[r2SCAN] CrB-type MnB: imaginary part of the dielectric constant due to interband transitions at 0.5 eV = 51, imaginary part of the dielectric constant due to interband transitions at 0.75 eV = 38, imaginary part of the dielectric constant due to interband transitions at 1 eV = 33, imaginary part of the dielectric constant due to interband transitions at 1.25 eV = 30, imaginary part of the dielectric constant due to interband transitions at 1.5 eV = 26, imaginary part of the dielectric constant due to interband transitions at 2 eV = 21
[r2SCAN] ZnGa2Al4 (R-3m, rhombohedral): imaginary part of the dielectric constant due to interband transitions at 0.5 eV = 184, imaginary part of the dielectric constant due to interband transitions at 0.75 eV = 122, imaginary part of the dielectric constant due to interband transitions at 1 eV = 62, imaginary part of the dielectric constant due to interband transitions at 1.25 eV = 45, imaginary part of the dielectric constant due to interband transitions at 1.5 eV = 39, imaginary part of the dielectric constant due to interband transitions at 2 eV = 23
[r2SCAN] Sr2Au4InGa3 (P-4m2, tetragonal): imaginary part of the dielectric constant due to interband transitions at 0.5 eV = 92, imaginary part of the dielectric constant due to interband transitions at 0.75 eV = 38, imaginary part of the dielectric constant due to interband transitions at 1 eV = 27, imaginary part of the dielectric constant due to interband transitions at 1.25 eV = 24, imaginary part of the dielectric constant due to interband transitions at 1.5 eV = 23, imaginary part of the dielectric constant due to interband transitions at 2 eV = 19
[r2SCAN] TiPt9Al2 (P4/mmm): imaginary part of the dielectric constant due to interband transitions at 0.5 eV = 21, imaginary part of the dielectric constant due to interband transitions at 0.75 eV = 31, imaginary part of the dielectric constant due to interband transitions at 1 eV = 30, imaginary part of the dielectric constant due to interband transitions at 1.25 eV = 35, imaginary part of the dielectric constant due to interband transitions at 1.5 eV = 31, imaginary part of the dielectric constant due to interband transitions at 2 eV = 39
[r2SCAN+rVV10] La4Sb2AsN2 (C2/m, monoclinic): imaginary part of the dielectric constant due to interband transitions at 0.5 eV = 4.6, imaginary part of the dielectric constant due to interband transitions at 0.75 eV = 3.0, imaginary part of the dielectric constant due to interband transitions at 1 eV = 3.9, imaginary part of the dielectric constant due to interband transitions at 1.25 eV = 4.3, imaginary part of the dielectric constant due to interband transitions at 1.5 eV = 4.2, imaginary part of the dielectric constant due to interband transitions at 2 eV = 3.9
[r2SCAN] PdHg4 (Im-3m, cubic): imaginary part of the dielectric constant due to interband transitions at 0.5 eV = 42, imaginary part of the dielectric constant due to interband transitions at 0.75 eV = 50, imaginary part of the dielectric constant due to interband transitions at 1 eV = 54, imaginary part of the dielectric constant due to interband transitions at 1.25 eV = 52, imaginary part of the dielectric constant due to interband transitions at 1.5 eV = 28, imaginary part of the dielectric constant due to interband transitions at 2 eV = 10
[r2SCAN] epsilon-Cu3Sb: imaginary part of the dielectric constant due to interband transitions at 3 eV = 15, imaginary part of the dielectric constant due to interband transitions at 5 eV = 7.2
[r2SCAN] Ca2Au3Si (Pmm2, orthorhombic): imaginary part of the dielectric constant due to interband transitions at 3 eV = 7.2, imaginary part of the dielectric constant due to interband transitions at 5 eV = 5.4
[r2SCAN] FeCoP2 (P21/m, monoclinic): imaginary part of the dielectric constant due to interband transitions at 0.5 eV = 8.7, imaginary part of the dielectric constant due to interband transitions at 0.75 eV = 11, imaginary part of the dielectric constant due to interband transitions at 1 eV = 16, imaginary part of the dielectric constant due to interband transitions at 1.25 eV = 19, imaginary part of the dielectric constant due to interband transitions at 1.5 eV = 16, imaginary part of the dielectric constant due to interband transitions at 2 eV = 19
[r2SCAN] BaSrZn4 (Immm, orthorhombic): imaginary part of the dielectric constant due to interband transitions at 3 eV = 4.3, imaginary part of the dielectric constant due to interband transitions at 5 eV = 3.5
[r2SCAN] ScMgNi (Cmcm, orthorhombic): imaginary part of the dielectric constant due to interband transitions at 0.5 eV = 50, imaginary part of the dielectric constant due to interband transitions at 0.75 eV = 41, imaginary part of the dielectric constant due to interband transitions at 1 eV = 33, imaginary part of the dielectric constant due to interband transitions at 1.25 eV = 34, imaginary part of the dielectric constant due to interband transitions at 1.5 eV = 26, imaginary part of the dielectric constant due to interband transitions at 2 eV = 18
[r2SCAN] LaYNiCu (F-43m, cubic): imaginary part of the dielectric constant due to interband transitions at 0.5 eV = 92, imaginary part of the dielectric constant due to interband transitions at 0.75 eV = 28, imaginary part of the dielectric constant due to interband transitions at 1 eV = 18, imaginary part of the dielectric constant due to interband transitions at 1.25 eV = 14, imaginary part of the dielectric constant due to interband transitions at 1.5 eV = 13, imaginary part of the dielectric constant due to interband transitions at 2 eV = 13
[r2SCAN] Y3Pt3Ga8 (C2/m, monoclinic): imaginary part of the dielectric constant due to interband transitions at 0.5 eV = 60, imaginary part of the dielectric constant due to interband transitions at 0.75 eV = 46, imaginary part of the dielectric constant due to interband transitions at 1 eV = 37, imaginary part of the dielectric constant due to interband transitions at 1.25 eV = 33, imaginary part of the dielectric constant due to interband transitions at 1.5 eV = 32, imaginary part of the dielectric constant due to interband transitions at 2 eV = 24
[r2SCAN] Sc3AgZn2 (P4/mmm, tetragonal): imaginary part of the dielectric constant due to interband transitions at 0.5 eV = 45, imaginary part of the dielectric constant due to interband transitions at 0.75 eV = 28, imaginary part of the dielectric constant due to interband transitions at 1 eV = 17, imaginary part of the dielectric constant due to interband transitions at 1.25 eV = 15, imaginary part of the dielectric constant due to interband transitions at 1.5 eV = 16, imaginary part of the dielectric constant due to interband transitions at 2 eV = 14
[r2SCAN] Mo5Cr3 (Cmmm, orthorhombic): imaginary part of the dielectric constant due to interband transitions at 0.5 eV = 43, imaginary part of the dielectric constant due to interband transitions at 0.75 eV = 37, imaginary part of the dielectric constant due to interband transitions at 1 eV = 32, imaginary part of the dielectric constant due to interband transitions at 1.25 eV = 43, imaginary part of the dielectric constant due to interband transitions at 1.5 eV = 49, imaginary part of the dielectric constant due to interband transitions at 2 eV = 33
[r2SCAN] Nb2AuC (R3m, rhombohedral): imaginary part of the dielectric constant due to interband transitions at 0.5 eV = 28, imaginary part of the dielectric constant due to interband transitions at 0.75 eV = 26, imaginary part of the dielectric constant due to interband transitions at 1 eV = 31, imaginary part of the dielectric constant due to interband transitions at 1.25 eV = 38, imaginary part of the dielectric constant due to interband transitions at 1.5 eV = 33, imaginary part of the dielectric constant due to interband transitions at 2 eV = 20
[r2SCAN] Y2PSe (Pmmn, orthorhombic): imaginary part of the dielectric constant due to interband transitions at 0.5 eV = 9.3, imaginary part of the dielectric constant due to interband transitions at 0.75 eV = 21, imaginary part of the dielectric constant due to interband transitions at 1 eV = 9.1, imaginary part of the dielectric constant due to interband transitions at 1.25 eV = 3.3, imaginary part of the dielectric constant due to interband transitions at 1.5 eV = 2.0, imaginary part of the dielectric constant due to interband transitions at 2 eV = 1.3
[r2SCAN] Ni2Sb3 (R-3c, rhombohedral): imaginary part of the dielectric constant due to interband transitions at 0.5 eV = 47, imaginary part of the dielectric constant due to interband transitions at 0.75 eV = 89, imaginary part of the dielectric constant due to interband transitions at 1 eV = 58, imaginary part of the dielectric constant due to interband transitions at 1.25 eV = 38, imaginary part of the dielectric constant due to interband transitions at 1.5 eV = 38, imaginary part of the dielectric constant due to interband transitions at 2 eV = 25
[r2SCAN] BaIr2Sn2 (I4/mmm, tetragonal): imaginary part of the dielectric constant due to interband transitions at 3 eV = 8.5, imaginary part of the dielectric constant due to interband transitions at 5 eV = 8.4
[r2SCAN+rVV10] SrScAs (P4/nmm): imaginary part of the dielectric constant due to interband transitions at 0.5 eV = 12, imaginary part of the dielectric constant due to interband transitions at 0.75 eV = 16, imaginary part of the dielectric constant due to interband transitions at 1 eV = 12, imaginary part of the dielectric constant due to interband transitions at 1.25 eV = 9.5, imaginary part of the dielectric constant due to interband transitions at 1.5 eV = 6.3, imaginary part of the dielectric constant due to interband transitions at 2 eV = 3.4
[r2SCAN] La2AuGa (P4/mmm, tetragonal): imaginary part of the dielectric constant due to interband transitions at 3 eV = 8.0, imaginary part of the dielectric constant due to interband transitions at 5 eV = 8.2
[r2SCAN] MgRuCuGa (F-43m): imaginary part of the dielectric constant due to interband transitions at 3 eV = 9.6, imaginary part of the dielectric constant due to interband transitions at 5 eV = 8.6
[r2SCAN] La5Ga4Al (P4/mmm, tetragonal): imaginary part of the dielectric constant due to interband transitions at 3 eV = 11, imaginary part of the dielectric constant due to interband transitions at 5 eV = 6.4
[r2SCAN] ScPd7Si2 (I4/mmm, tetragonal): imaginary part of the dielectric constant due to interband transitions at 3 eV = 13, imaginary part of the dielectric constant due to interband transitions at 5 eV = 7.2